DFT results

HSE06 predicts that the carbon-tantalum pair (C(O)–Ta(Hf)) in ferroelectric orthorhombic HfO2 (charge 0, spin 1/2, on the O site with 3 Hf at a mean 2.10 Å, about C1 symmetry, nucleus: Hf with 6 O at 2.04 to 2.27 Å and 1 C at 2.24 Å, 2.24 Å from the atom with the most spin) (remark: hardly checked against measurements for such a metal; this charge is never the stable one; the electron may be partly the host's own; the isotropic part lacks core polarization) has a principal component of A(¹⁷⁷Hf) with the smallest absolute value of -9.82 MHz, a ¹⁷⁷Hf principal hyperfine coupling constant (middle by magnitude) of -12.2 MHz and a largest-magnitude principal value of the ¹⁷⁷Hf hyperfine tensor of -12.6 MHz.